* Ni₂CoIn₃ in Cmmm, #65, same cell size and shape as Ni₂AuIn₃: LDA magnetic moment 0.1 μB per atom
* Ni₃Co in Pm-3m, #221, same cell size and shape as Ni₃Sn: HISS calculated band gap 0.0 eV
* ordered Cd₀.₅Zn₀.₅Te in Pmm2, #25, biaxially strained by +2% in the (001) plane: r2SCAN energy relative to the unstrained cell 3.915 meV/atom, mean in-plane stress, positive in tension 0.966 GPa
* Ti₃Ir₂NiAl₃ in P-62m, #189: PBEsol density of states within about 0.2 eV of the Fermi level 0.389 states/eV per atom